First-principles data

(100) slab in vacuum with 6 cation layers cleaved from bulk α-PbO2-type GeO2 (space group Pbcn), reference cell for hkl: 4.3 × 5.3 × 4.8 Å, adsorbate loading per face: 1 HF per 25 Å² by r2SCAN on r2SCAN+rVV10 geometries (remark: not checked against measurements) -> E_surf (mean of both faces, relative to the crystal and free HF at 0 K) 0.40 J/m^2, energy relative to bulk rutile (P42/mnm) and isolated HF at 0 K 213.7 meV per cation, excess energy of the underlying bulk polymorph over bulk rutile (P42/mnm) 108.8 meV per cation, ΔE_ads per HF vs. the bare slab (exothermic if negative) -2.247 eV
short-circuited W(110)/Pca2_1-HfO2(001)/W(110) heterostructure, 8 cation planes thick, bcc W strained to fit the film, abrupt single-domain model, polarization counted from cubic fluorite, with 1/2 O removed and 1/2 N added for each outermost cation at its top interface, polarized away from the top interface by LDA on r2SCAN+rVV10 geometries (remark: the same calculation in HSE06 missed its lab check) -> n-type Schottky barrier with polarisation pointing away from the interface 1.44 eV, electron injection barrier at the electrode to which the polarization points 1.96 eV, hole SBH at the interface on the tail side of the polarization vector 2.88 eV, hole barrier height for polarization directed toward the interface 2.37 eV
Na-doped m-HfO2 (P21/c), 6.25 cat% Na, with 4.69% compensating O vacancies, stress-free, Hf30Na2O61 SQS supercell, one configuration by hybrid DFT (HSE06) (remark: not checked against measurements) -> calculated energy band gap (counting any defect levels) 5.28 eV
zinc-blende ZnS (space group F-43m), B on Zn's site by DD-RSH-CAM (remark: a charge may not be stable; this method missed its lab check) -> trap level E_t − E_v (+1/0) 3.71 eV, trap depth E_c − E_t (+1/0) 0.39 eV, trap level E_t − E_v (0/-1) 3.79 eV, trap depth E_c − E_t (0/-1) 0.31 eV
bare Cu(100), ordered monolayer of the phosphonic acid C11H23O3P (R-PO(OH)2 → RPO3H* + ½ H2, R = undec-10-enyl), 5.26 molecules per nm², 2 per cell by rev-vdW-DF2 (remark: not checked against measurements; a proton has passed between the heads, so the equation gives their average form) -> energy change per molecule on reaction of the gas with the uncoated surface (negative if energy is released) -2.47 eV, monolayer formation energy per unit area from the uncoated surface and the gas (negative if favourable) -13.0 eV/nm²
amorphous In-Ga-Zn oxide (In:Ga:Zn = 1:2:1), H atom (neighbours Zn at 1.64 Å (which has 3 O), Ga at 1.86 Å (4 O); nearest O at 2.41 and 2.54 Å) at interstitial H (charge -1; as H on metal; nearest metals Zn at 1.6 Å, Ga at 1.9 Å, Ga at 3.0 Å, Ga at 3.1 Å and Ga at 3.2 Å) by HSE06 on r2SCAN geometries (remark: such values missed their lab check, which had only other elements; a learned potential made the glass; usually not the lowest form at this charge) -> ²H quadrupolar coupling constant (C_Q) 0.063 MHz, η (EFG) 0.33
bare W(110), N atom (bonded to C and N, and to 2 W of the surface) of intact adsorbed benzotriazole, coverage 0.88 per nm² by RPBE ΔSCF on r2SCAN+rVV10 geometries (remark: not checked against measurements) -> core-level N 1s binding-energy shift (relative to N bonded to N and C in gaseous benzotriazole, after adding the adsorbate-free surface's work function) -0.76 eV
gaseous MoF5(hmds)⁺, doublet, cation of: (bis(trimethylsilyl)amido)pentafluoromolybdenum by ωB97X-D3(BJ) (remark: the ion is at best metastable) -> Hirshfeld charge on Mo 1.17 e, charge on each fluorine atom by Hirshfeld partitioning -0.14 e, net Hirshfeld charge on the bis(trimethylsilyl)amide (HMDS) ligand 0.52 e, Hirshfeld ρ_s(Mo) 0.03, Hirshfeld ρ_s per F atom -0.01, Hirshfeld spin population on the bis(trimethylsilyl)amido ligand 0.91
SiO2 on the polar planes of SiC (4H polytype), Si atom (bonded to 3 C at 1.84 to 1.85 Å; 2.2 Å from the defect's centre; 1.2 Å into the 4H-SiC from the interface at the Si face (0001) of 4H-SiC) at an O vacancy with added F (charge 0; spin moment 1 μB; 1.0 Å into the amorphous SiO2 from the interface at the Si face (0001) of 4H-SiC) in a stack by PBEsol ΔSCF on HSE06 geometries (remark: atoms' shifts narrowly missed their lab check; one small model of the interface; the frozen core made Si's shifts 12% too large in test molecules) -> initial-state term of the Si 2p XPS chemical shift, measured from the mean peak position within the 4H-SiC of the defect-free model 0.16 eV, core-hole screening component of the silicon 2p XPS shift from the mean peak position inside the 4H-SiC without the defect -0.21 eV
amorphous In-Ga-Zn oxide (In:Ga:Zn = 1:4:1), In atom (bonded to 5 O; 3.27 Å from the defect) at an O vacancy holding one H (charge -1; as H on metal; the missing O was bonded to 3 Ga; nearest metals Ga at 1.6 Å, Ga at 1.7 Å, Ga at 2.1 Å, Ga at 3.4 Å and Ga at 3.5 Å) by DFT (r2SCAN) (remark: such values missed their lab check, which had only other elements; a learned potential made the glass; metals trap two of the electrons, and in HSE06 such forms are almost never as stable as charge +1) -> ¹¹⁵In NQCC (C_Q) -309 MHz, η (EFG) 0.59
gaseous AlMe2(hmds), name: (bis(trimethylsilyl)amido)dimethylaluminium by ωB97M-V//ωB97X-D3(BJ) (remark: not checked against measurements) -> AIE 7.92 eV
product complex of the gas-phase protolysis Rh(CH2CHCHCH2)Cp + HCl → Rh(CH2CHCHCH2)Cl + CpH, singlet spin state by ωB97X-D3(BJ) -> Rh–C distance (bond broken in the reaction) 2.14 Å, bond order (Mayer) of the Rh–C bond broken on going from reactants to products 2.25, H–Cl distance (bond broken in the reaction) 2.56 Å, bond order (Mayer) of the H–Cl bond broken on going from reactants to products 0.02, Rh-Cl bond distance (bond that forms during the reaction) 2.41 Å, bond order (Mayer) of the Rh–Cl bond formed on going from reactants to products 0.74